Simulation summary

CuGaO2, doped with 10^15 cm⁻³ Zn, grown at 900 °C with anion share 0.9 and copper share 1 | VASP (PBEsol with hybrid band edges) | compensating charge density (log10 of the value in cm⁻³): 19.39